Calculated properties

According to r2SCAN+D3(BJ), the (110) surface of ScAgCuIn in F-43m (9.2 Å film) has a DOS within ~0.2 eV of E$_F$ of 0.531 states/eV per atom. According to r2SCAN+D3(BJ), a two-dimensional (2D) nanosheet of MoNbSe$_4$ in C2/m (1 layer) has a DOS within ~0.2 eV of E$_F$ of 0.549 states/eV per atom. At the SOGGA level, the (100) surface of SrMg2PtIn in I4mm (13.1 Å film) shows a DOS within ~0.2 eV of E$_F$ of 0.559 states/eV per atom. At the DFT (PBEsol) level, Hf8Si in I4/mmm shows a DOS within ~0.2 eV of E$_F$ of 0.884 states/eV per atom, a modulus of rigidity (Hill average) of 50.45 GPa, a polycrystalline Young's modulus (Hill) of 132.4 GPa, a stiffness matrix element C11 of 183.3 GPa, a stiffness matrix element C12 of 80.89 GPa and a stiffness matrix element C13 of 93.43 GPa. At the DFT (PBEsol) level, the AlRh$_4$(110) surface in I4/m (12.6 Å film) shows a DOS within ~0.2 eV of E$_F$ of 1.222 states/eV per atom. At the HSE06+D3(BJ) level, a two-dimensional (2D) nanosheet of Ni$_5$AsTe$_2$ in I4/mmm (3 layers) shows a DOS within ~0.2 eV of E$_F$ of 0.393 states/eV per atom. According to HISS, a sheet of SnGeTe3 in P-31m (3 layers) has a DOS within ~0.2 eV of E$_F$ of 0.282 states/eV per atom. According to DFT (PBEsol), the (001) surface of Y2Pt2In3 in C2/m (13.6 Å film) has a DOS within ~0.2 eV of E$_F$ of 0.560 states/eV per atom. According to HSE12, the (101) surface of FeBi2 in I4/mcm (8.7 Å film) has a DOS within ~0.2 eV of E$_F$ of 0.321 states/eV per atom and a DOS spin polarization near E$_F$ of 15.52 %. According to N12, the In$_2$Ni$_6$N(111) surface in Fm$\bar{3}$m (8.7 Å film) has a DOS within ~0.2 eV of E$_F$ of 0.725 states/eV per atom. At the r2SCAN meta-GGA level, the (001) surface of NbPtGe in Pnma (11.2 Å film) shows a DOS within ~0.2 eV of E$_F$ of 0.587 states/eV per atom. According to optB88-vdW, the (0001) surface of Sc4HfAl2 in R-3m (7.3 Å film) has a DOS within ~0.2 eV of E$_F$ of 1.639 states/eV per atom. According to HSE12s, a (010) film of V3W3Cr2 (about 8 Å thick ({110} on the underlying tetragonal axes), with Nb for the outermost V) has a DOS within ~0.2 eV of E$_F$ of 0.613 states/eV per atom. According to TASK, the Ni$_2$PtRh(100) surface in I$\bar{4}$m2 (5.5 Å film) has a DOS within ~0.2 eV of E$_F$ of 1.211 states/eV per atom, a DOS spin polarization near E$_F$ of -61.11 % and a largest single-site spin moment (m$_{max}$) of 1.122 Bohr magnetons. According to DFT-LDA, a (10$\bar{1}$0) thin film of AlYMg (about 9 Å thick, with Lu for the outermost Y) has a DOS within ~0.2 eV of E$_F$ of 1.098 states/eV per atom. According to DFT (PBEsol), the Ga$_2$Pd$_4$ScMg(10$\bar{1}$0) surface in R$\bar{3}$m (3.8 Å film) has a DOS within ~0.2 eV of E$_F$ of 0.461 states/eV per atom. At the r2SCAN+D3(BJ) level, a two-dimensional (2D) nanosheet of OsOCl$_2$ in Immm (3 layers) shows a DOS within ~0.2 eV of E$_F$ of 0.216 states/eV per atom. At the DFT-LDA level, the Ni$_2$WTiSi$_2$(010) surface in P2$_1$/m (5.4 Å film) shows a DOS within ~0.2 eV of E$_F$ of 0.800 states/eV per atom. At the SG4 level, a (10$\bar{1}$0) thin film of Sn$_2$Ga$_3$RhY$_3$ (about 12 Å thick (on the ordered crystal's own axes), with Pb for the outermost Sn) shows a DOS within ~0.2 eV of E$_F$ of 0.550 states/eV per atom. At the DFT-LDA level, the (001) surface of VMo2 in I4/mmm (4.6 Å film) shows a DOS within ~0.2 eV of E$_F$ of 2.238 states/eV per atom and a largest single-site spin moment (m$_{max}$) of 0.000 Bohr magnetons. According to vdW-DF3-opt2, the Ag$_2$AuPt(010) surface in C2/m (8.5 Å film) (remark: doubtful) has a DOS within ~0.2 eV of E$_F$ of 0.412 states/eV per atom. At the BEEF-vdW level, the BiSc$_2$Te(11$\bar{2}$0) surface in R$\bar{3}$m (4.2 Å film) shows a DOS within ~0.2 eV of E$_F$ of 1.054 states/eV per atom. According to r2SCAN+rVV10, the FeMnBaP$_2$(100) surface in I$\bar{4}$m2 (7.6 Å film) has a DOS within ~0.2 eV of E$_F$ of 0.391 states/eV per atom, a DOS spin polarization near E$_F$ of 51.62 % and a largest single-site spin moment (m$_{max}$) of 3.147 Bohr magnetons. According to rev-vdW-DF2, the (001) surface of TaNbGe in Pnma (4.2 Å film) has a DOS within ~0.2 eV of E$_F$ of 0.610 states/eV per atom. According to r2SCAN meta-GGA, the SnCaLi(11$\bar{2}$0) surface in P$\bar{6}$m2 (7.3 Å film) has a DOS within ~0.2 eV of E$_F$ of 0.244 states/eV per atom. At the DFT (PBEsol) level, the (10-10) surface of LaScNi2Ga2 in P-3m1 (7.4 Å film) (remark: doubtful: the cells may differ in a second way, such as a distortion that only some of them made, so their differences needn't come from the stated change) shows a DOS within ~0.2 eV of E$_F$ of 0.606 states/eV per atom. At the r2SCAN meta-GGA level, the (0001) surface of YPt2Pd3 in R-3m (7.0 Å film) (remark: doubtful) shows a DOS within ~0.2 eV of E$_F$ of 0.858 states/eV per atom. At the HSE12s level, Zn$_2$Cu$_4$Ca in I4/mmm shows a DOS within ~0.2 eV of E$_F$ of 0.292 states/eV per atom. At the r2SCAN-L level, Ag$_2$Au$_4$Ca in I4/mmm shows a DOS within ~0.2 eV of E$_F$ of 0.316 states/eV per atom. According to r2SCAN meta-GGA, Hf3SiC in Cmcm has a DOS within ~0.2 eV of E$_F$ of 0.465 states/eV per atom. At the HISS level, InPdRhY in F$\bar{4}$3m shows a DOS within ~0.2 eV of E$_F$ of 0.531 states/eV per atom and a mean Fermi velocity ⟨v$_F$⟩ of 6.223 10⁵ m/s. According to HISS, the (110) surface of Ba5Sr4Mg in P4/mmm (12.3 Å film) (remark: doubtful) has a DOS within ~0.2 eV of E$_F$ of 1.141 states/eV per atom.